C15 Mo2Zr (space group No. 227), r2SCAN-relaxed structure; HSE06 + Boltzmann transport with a constant relaxation time (remark: the same calculation in r2SCAN missed its lab check on Hall coefficients for a constant mean free path); ordinary low-field Hall coefficient RH at 295 K (negative for electrons) 0.831 ×10⁻¹⁰ m³/C
orthorhombic InLa2Si2 (space group No. 55), structure optimized with r2SCAN, axes chosen so that b > a > c; PBEsol + Boltzmann transport with a constant mean free path (remark: the same calculation in r2SCAN missed its lab check; a component's sign depends on the scattering that is assumed; so anisotropic that a polycrystal's value can lie far from the mean); low-field Hall coefficient R0 for H ∥ a at T = 295 K 2.76 ×10⁻¹⁰ m³/C; ordinary RH at 295 K (H ∥ b, low-field limit, negative if electron-like) 5.28 ×10⁻¹⁰ m³/C; weak-field ordinary Hall constant at 295 K for a c-axis field (positive if hole-like) 27.1 ×10⁻¹⁰ m³/C; ordinary ⟨RH⟩ (295 K, B → 0, orientation average) 11.7 ×10⁻¹⁰ m³/C
hexagonal SnCu2Li (space group No. 194), r2SCAN-relaxed structure; LAK + Boltzmann transport with a constant relaxation time (remark: the same calculation in r2SCAN missed its lab check on Hall coefficients for a constant mean free path); low-field Hall coefficient R0 for H ∥ a at T = 295 K 1.56 ×10⁻¹⁰ m³/C; weak-field ordinary Hall constant at 295 K for a c-axis field (positive if hole-like) 4.36 ×10⁻¹⁰ m³/C; ordinary ⟨RH⟩ (295 K, B → 0, orientation average) 2.49 ×10⁻¹⁰ m³/C
orthorhombic In2NiCa (space group No. 63), crystal structure from r2SCAN, cell edges a, c, b in order of increasing length; LAK + Boltzmann transport with a constant mean free path (remark: the same calculation in r2SCAN missed its lab check; a component's sign depends on the scattering that is assumed); low-field Hall coefficient R0 for H ∥ a at T = 295 K -0.184 ×10⁻¹⁰ m³/C; ordinary RH at 295 K (H ∥ b, low-field limit, negative if electron-like) 3.54 ×10⁻¹⁰ m³/C; weak-field ordinary Hall constant at 295 K for a c-axis field (positive if hole-like) -1.65 ×10⁻¹⁰ m³/C; ordinary ⟨RH⟩ (295 K, B → 0, orientation average) 0.571 ×10⁻¹⁰ m³/C
α-molybdenum disilicide (space group No. 139); PBEsol + Boltzmann transport with electron-phonon scattering (remark: the same calculation in r2SCAN missed its lab check on Hall coefficients for a constant mean free path); low-field Hall coefficient R0 for H ∥ a at T = 295 K -2.43 ×10⁻¹⁰ m³/C; weak-field ordinary Hall constant at 295 K for a c-axis field (positive if hole-like) 51.2 ×10⁻¹⁰ m³/C; ordinary ⟨RH⟩ (295 K, B → 0, orientation average) 15.5 ×10⁻¹⁰ m³/C; phonon-limited μH at 295 K (from directional averages) 100 cm²/Vs
hexagonal GaAu2Mg (space group No. 194), r2SCAN-relaxed structure; r2SCAN + Boltzmann transport with a constant relaxation time (remark: this method missed its lab check on Hall coefficients for a constant mean free path; so anisotropic that a polycrystal's value can lie far from the mean); low-field Hall coefficient R0 for H ∥ a at T = 295 K 3.06 ×10⁻¹⁰ m³/C; weak-field ordinary Hall constant at 295 K for a c-axis field (positive if hole-like) 0.077 ×10⁻¹⁰ m³/C; ordinary ⟨RH⟩ (295 K, B → 0, orientation average) 2.06 ×10⁻¹⁰ m³/C
cubic lanthanum hexaboride (space group No. 221), r2SCAN-relaxed structure; PBEsol + Boltzmann transport with a constant relaxation time (remark: the same calculation in r2SCAN missed its lab check on Hall coefficients for a constant mean free path); ordinary low-field Hall coefficient RH at 295 K (negative for electrons) -3.74 ×10⁻¹⁰ m³/C
orthorhombic Al4CoLa (space group No. 51), crystal structure from r²SCAN, cell edges b, c, a in order of increasing length; HSE06 + Boltzmann transport with a constant mean free path (remark: the same calculation in r2SCAN missed its lab check; a component's sign depends on the scattering that is assumed); low-field Hall coefficient R0 for H ∥ a at T = 295 K -12.0 ×10⁻¹⁰ m³/C; ordinary RH at 295 K (H ∥ b, low-field limit, negative if electron-like) -0.729 ×10⁻¹⁰ m³/C; weak-field ordinary Hall constant at 295 K for a c-axis field (positive if hole-like) -69.9 ×10⁻¹⁰ m³/C; ordinary ⟨RH⟩ (295 K, B → 0, orientation average) -27.5 ×10⁻¹⁰ m³/C
tetragonal Ru5Nb3B2 (space group No. 127), r2SCAN-relaxed structure; r2SCAN + Boltzmann transport with a constant relaxation time (remark: this method missed its lab check on Hall coefficients for a constant mean free path; so anisotropic that a polycrystal's value can lie far from the mean); low-field Hall coefficient R0 for H ∥ a at T = 295 K 0.155 ×10⁻¹⁰ m³/C; weak-field ordinary Hall constant at 295 K for a c-axis field (positive if hole-like) 51.9 ×10⁻¹⁰ m³/C; ordinary ⟨RH⟩ (295 K, B → 0, orientation average) 17.4 ×10⁻¹⁰ m³/C
Heusler InPd2Sc, r2SCAN-relaxed structure; PBEsol + Boltzmann transport with a constant relaxation time (remark: the same calculation in r2SCAN missed its lab check on Hall coefficients for a constant mean free path; the lattice has imaginary phonons at 295 K in one or more functionals); ordinary low-field Hall coefficient RH at 295 K (negative for electrons) 0.300 ×10⁻¹⁰ m³/C
α-tungsten monoboride, r2SCAN-relaxed structure; r2SCAN + Boltzmann transport with a constant mean free path (remark: this method missed its lab check); low-field Hall coefficient R0 for H ∥ a at T = 295 K -1.16 ×10⁻¹⁰ m³/C; weak-field ordinary Hall constant at 295 K for a c-axis field (positive if hole-like) -0.798 ×10⁻¹⁰ m³/C; ordinary ⟨RH⟩ (295 K, B → 0, orientation average) -1.04 ×10⁻¹⁰ m³/C
orthorhombic In4Rh2Hf5 (space group No. 55), structure optimized with r2SCAN, axes chosen so that b > a > c; r2SCAN + Boltzmann transport with a constant mean free path (remark: this method missed its lab check; the mean Hall coefficient's sign depends on the scattering that is assumed; may not be converged; the bands' parts of the mean Hall coefficient nearly cancel, so unequal scattering could change even its sign; so anisotropic that a polycrystal's value can lie far from the mean); low-field Hall coefficient R0 for H ∥ a at T = 295 K -5.87 ×10⁻¹⁰ m³/C; ordinary RH at 295 K (H ∥ b, low-field limit, negative if electron-like) -5.00 ×10⁻¹⁰ m³/C; weak-field ordinary Hall constant at 295 K for a c-axis field (positive if hole-like) -10.5 ×10⁻¹⁰ m³/C; ordinary ⟨RH⟩ (295 K, B → 0, orientation average) -7.13 ×10⁻¹⁰ m³/C